crystal	space group	experiment	method	remark	result
hexagonal close-packed Ar	-	Ar (solid, Fm-3m): Poisson's ratio 0.27 (60 K, sonic)	vdW-DF3-opt2	-	elastic constant C13 1.84 GPa; elastic constant C33 8.50 GPa; elastic constant C44 1.91 GPa; ν_VRH 0.269
TaPd	P4/nmm	-	vdW-DF3-opt1	-	elastic constant C13 175.1 GPa; elastic constant C33 304.3 GPa; elastic constant C44 117.9 GPa; ν_VRH 0.369
VCuSn2	P4/mmm	-	GGA-PBEsol	not the ground state; doubtful	elastic constant C13 98.85 GPa; elastic constant C33 166.1 GPa; elastic constant C44 27.43 GPa; ν_VRH 0.400; polycrystalline longitudinal sound velocity 4.072 km s⁻¹; speed of sound (shear waves, polycrystal) 1.665 km s⁻¹
TiZnGa2	P4/mmm	-	GGA-PBEsol	-	elastic constant C13 67.61 GPa; elastic constant C33 223.7 GPa; elastic constant C44 71.15 GPa; ν_VRH 0.236; polycrystalline longitudinal sound velocity 5.507 km s⁻¹; speed of sound (shear waves, polycrystal) 3.236 km s⁻¹
1T-TaSe2	P-3m1	-	LDA	-	elastic constant C13 22.54 GPa; elastic constant C33 75.01 GPa; elastic constant C44 24.55 GPa; ν_VRH 0.224
UPTe	P4/nmm	UPTe (UGeTe type, I4/mmm): ordered moment 1.4 μB (for U)	GGA-PBEsol	-	elastic constant C13 73.52 GPa; elastic constant C33 105.7 GPa; elastic constant C44 6.48 GPa; max. atomic spin moment m_s 1.450 μ_B; ν_VRH 0.415
TaPd2Ni	I4/mmm	-	GGA-PBEsol	-	elastic constant C13 180.9 GPa; elastic constant C33 366.0 GPa; elastic constant C44 123.6 GPa; ν_VRH 0.312; polycrystalline longitudinal sound velocity 5.319 km s⁻¹; speed of sound (shear waves, polycrystal) 2.778 km s⁻¹
HfPdCu	I4mm	-	r²SCAN	-	elastic constant C13 116.6 GPa; elastic constant C33 299.9 GPa; elastic constant C44 65.02 GPa; ν_VRH 0.330; polycrystalline longitudinal sound velocity 4.510 km s⁻¹; speed of sound (shear waves, polycrystal) 2.271 km s⁻¹